Calculated properties

| formula | case | theory | remark | intrinsic coercive field from the maximum slope of the switching path, forward [MV/cm] | ideal coercive field from the steepest point of the switching energy profile, backward [MV/cm] |
|---|---|---|---|---|---|
| Ba- and Ta-codoped o-Hf₀.₅Zr₀.₅O₂ (Pca2₁), Ba at 3.12% and Ta at 6.25% of the cation sublattice | zero stress, one Zr₁₅Hf₁₄Ta₂BaO₆₄ SQS supercell, coherent switching path through the t-phase | DFT (r2SCAN) | the same calculation in r2SCAN+rVV10 missed its lab check; real films switch at far lower fields | 10.8 | 10.2 |